Simulation summary

an added hydrogen atom in amorphous Cu60Zr40 (in one cell, at the highest saddle of the easiest endless path, with nearby atoms Cu 1.70, Zr 2.01, Zr 2.06 Å away) was studied in DFT-r2SCAN (remark: a learned potential made the glass), where its imaginary vibrational frequency of H in the fixed host (lowest of three modes) equals 658 cm⁻¹, its vibrational frequency of H in the fixed host (middle of three modes) equals 925 cm⁻¹ and its vibrational frequency of H in the fixed host (highest of three modes) equals 1534 cm⁻¹.